Within rev-vdW-DF2//r²SCAN+rVV10, Mo(110) slab, initially bare, with Br surface coverage of 1.2 atoms per square nanometre (surface unit cell of 0.84 nm²) (remark: r2SCAN+rVV10 missed its lab check on level shifts) is found to have a φ of 4.65 eV and a change in surface work function compared with the surface before modification of -0.13 eV.
pseudomorphic aluminum on iridium (100) (3 monolayers) was studied in r²SCAN+rVV10, where its E_vac − E_F equals 4.35 eV, its shortest interfacial bond length to substrate Ir equals 2.58 Å, its Bader charge q per atom, first atomic layer equals 1.52 e and its absolute Hirshfeld spin moment per atom of the top layer equals 0.00 μ_B.
Within r²SCAN, a freestanding [110]-oriented nanowire, 0.95 nm in diameter, of tetragonal WSi2 (tungsten silicide) in I4/mmm (24 atoms/cell, cell formula W8Si16) (remark: this method missed its lab check on elements' work functions; partly reconstructed from the ideal cut) is found to have an electron work function of 4.35 eV.
Within r²SCAN+rVV10, an inhibitor layer of 1-octanethiol (bound by OctSH → C8H17S* + ½ H2) on bare W(110) (1.48 nm² cell, 0.7 molecules per nm²) is found to have an E_vac − E_F of 4.04 eV.
Within rev-vdW-DF2, a layer of adsorbed F atoms on Si/Ti-terminated C54 TiSi2(131) (lattice parameters a < b < c) (1.11 nm² surface supercell) (remark: the surface itself rearranges; at best metastable in rev-vdW-DF2) is found to have a work function at a coverage of 16.3 per nm² of 5.98 eV and a Δq_Bader per adsorbate (mean, negative for electron gain) at 16.3 nm⁻² of -0.82 e.
A free-standing (112) nanofilm (thickness 1.14 nm) of tetragonal intermetallic Al3Ti in I4/mmm (D022 structure, 5 atomic layers) was studied in RPBE on rescaled r²SCAN geometries (remark: this method missed its lab check on elements' work functions), where its electron work function equals 4.02 eV.
Within r²SCAN+rVV10, initially clean RuAl(110) after adsorption of 1.0 O atoms per nm² (surface unit cell of 1.00 nm²) (remark: r2SCAN+rVV10's magnetism here may be an artefact; this method missed its lab check on level shifts) is found to have a φ of 4.95 eV and a change in surface work function compared with the surface before modification of 0.12 eV.
Within r²SCAN+rVV10, individual Ir atom on free-standing graphene with a pore-6 defect (six atoms of one ring removed) and 6 O substitutionals on the rim sites (adatom binding site, substrate supercell of 66 atoms) is found to have an electron work function at the surface on the atom's side of 4.26 eV.
an adlayer of NH3 on Ni/Si-terminated NiSi(111) (1.16 nm² cell) was studied in rev-vdW-DF2 (remark: at best metastable in rev-vdW-DF2), where its work function at a coverage of 3.5 per nm² equals 2.31 eV, its Δq_Bader per adsorbate (mean, negative for electron gain) at 3.5 nm⁻² equals -0.05 e, its work function at a coverage of 4.3 per nm² equals 2.20 eV, its Δq_Bader per adsorbate (mean, negative for electron gain) at 4.3 nm⁻² equals -0.07 e, its work function at a coverage of 5.2 per nm² equals 2.32 eV and its Δq_Bader per adsorbate (mean, negative for electron gain) at 5.2 nm⁻² equals -0.09 e.
Pt(111) slab, initially bare, with O surface coverage of 30.0 atoms per square nanometre (surface unit cell of 0.80 nm²) was studied in RPBE//r²SCAN+rVV10 (remark: a rebuilt layer, which a real surface needn't reach; r2SCAN+rVV10 missed its lab check on level shifts; r2SCAN+rVV10's magnetism here may be an artefact), where its φ equals 5.53 eV and its change in surface work function compared with the surface before modification equals 0.03 eV.
A free-standing (111) nanofilm (thickness 1.76 nm) of cubic Rh in Fm-3m (slab of 8 atomic layers, ordered N adlayer (8 atoms/nm²) on the top surface) was studied in PBEsol on rescaled r²SCAN geometries (remark: this method missed its lab check on elements' work functions), where its mean work function φ (upper and lower surfaces) equals 5.65 eV.
Within rev-vdW-DF2, CH3CH(CH2)CH3 adlayer on the Al-terminated θ-CuAl2(001) surface (1.46 nm² surface supercell) (remark: lies above a mixture of thinner and denser layers in rev-vdW-DF2) is found to have a work function at a coverage of 2.1 per nm² of 4.01 eV and a Δq_Bader per adsorbate (mean, negative for electron gain) at 2.1 nm⁻² of -0.73 e.